- ordered NaI0.5Cl1.5 (R-3m): r2SCAN mass per unit volume 2.76 g/cm3, energy relative to competing phases 29 meV atom⁻¹, cohesive energy per atom 2.65 eV atom⁻¹
- BaMnCoSi2 (P4/nmm): r2SCAN max. atomic moment 3.38 Bohr magnetons, μ_0M_s 0.00 T, magnitude of the spin polarisation P at the Fermi energy 0.0 %, E(lowest non-FM order) − E(FM) -23.9 meV per magnetic atom
- Na2TiTeO6 (R3): PBE heat of formation -1.93 eV atom⁻¹
- CsCu3Cd2S4 (I-4m2): HSE06 calculated E_g^dir 1.45 eV, mass per unit volume 5.10 g/cm3